{"formula": "GaP (gallium monophosphide)", "case": "Si_Ga-V_Ga associate, charge 0, spin 1, about Cs symmetry, nucleus: P with 1 Si at 2.23 Å and 2 Ga at 2.38 Å, 3.69 Å from the atom with the most spin", "xc": "DD-PBE0 on HSE06 geometries", "remark": "rough, as it's sensitive to the k-mesh; the isotropic part lacks core polarization", "isotropic hfcc a(³¹P) [MHz]": 46.8, "³¹P anisotropic hyperfine coupling constant b (A∥ = a + 2b) [MHz]": 10.2}
{"formula": "InP (indium monophosphide)", "case": "Au_In, charge +1, spin 3/2, about Td symmetry, nucleus: P with 4 In at 2.56 Å, 10.54 Å from the atom with the most spin, mean of 12 alike", "xc": "HSE06", "remark": "the ground state is unsure; the isotropic part lacks core polarization", "isotropic hfcc a(³¹P) [MHz]": 2.05, "³¹P anisotropic hyperfine coupling constant b (A∥ = a + 2b) [MHz]": 0.90}